Calculated properties

InAlPSb (11-20) (P3m1) (6.4 Å thick film) was studied in PET-OMat-S (machine-learned potential), where its surface formation energy equals 0.48 J/m^2.
The (010) surface of Ti2NbN3 (Immm) (4.3 Å film) was studied in DFT-PBEsol (remark: doubtful: it includes the strain energy of another functional's geometry), where its surface formation energy equals 1.57 J/m^2.
CuPt-ordered In$_{0.5}$Ga$_{0.5}$As (11-20) (R3m) (8.3 Å thick film) was studied in DFT (r2SCAN) (remark: doubtful: it includes the strain energy of another functional's geometry), where its surface formation energy equals 0.57 J/m^2.
η-AuSn$_{4}$ (1 1 0) (Ccce) (8.7 Å thick film) was studied in SevenNet-l3i5 (machine-learned potential), where its surface formation energy equals 0.23 J/m^2.
TaPtAl$_{2}$ (0 1 0) (Pmc2$_{1}$) (17.0 Å thick film) was studied in PET-MAD-S 1.6 (machine-learned potential), where its surface formation energy equals 2.40 J/m^2.
ordered Sn$_{0.5}$Si$_{0.5}$O$_{2}$ (0 1 0) (Cmmm) (12.9 Å thick film) was studied in DFT-PBE (remark: doubtful: it includes the strain energy of another functional's geometry), where its surface formation energy equals 1.03 J/m^2.
Within LDA+U, the (001) surface of TiGeO4 (I41/a) (5.1 Å film) (remark: doubtful: it includes the strain energy of another functional's geometry) is found to have a surface formation energy of 0.93 J/m^2.
Within PET-OMAD-S (machine-learned potential), Al$_{2}$InGaO$_{6}$ (10-10) (P-3m1) (5.4 Å thick film) is found to have a surface formation energy of 1.00 J/m^2.
The (110) surface of B20 NiSi (P213) (9.5 Å film) was studied in DFT (r2SCAN), where its surface formation energy equals 1.06 J/m^2.
ordered PtGe$_{0.5}$Si$_{0.5}$ (0 1 0) (P2$_{1}$/m) (7.3 Å thick film) was studied in PET-OMat-S (machine-learned potential), where its surface formation energy equals 1.15 J/m^2.
rutile-type zinc difluoride (1 1 0) (10.0 Å thick film) was studied in WC, where its surface formation energy equals 0.57 J/m^2.
Within MEAM (force field), Mn$_{2}$FeNi (1 1 0) (P4mm) (3.5 Å thick film) is found to have a surface formation energy of 1.79 J/m^2.
The (10-10) surface of molybdenum monocarbide (MoC) (P6$_{3}$/mmc) (12.6 Å thick film) was studied in SevenNet-0 (machine-learned potential), where its surface formation energy equals 2.13 J/m^2.
Within MS2, the (110) surface of chalcopyrite CdGeAs2 (I-42d) (8.4 Å film) (remark: doubtful: it includes the strain energy of another functional's geometry) is found to have a surface formation energy of 0.55 J/m^2.
The (0001) surface of BaPb3 (R-3m) (22.6 Å film) was studied in DFT-PBE (remark: doubtful: it includes the strain energy of another functional's geometry), where its surface formation energy equals 0.36 J/m^2.
Within vdW-DF-cx, the (001) surface of Al4GeO8 (C2/m) (7.6 Å film) (remark: doubtful: it includes the strain energy of another functional's geometry) is found to have a surface formation energy of 1.93 J/m^2.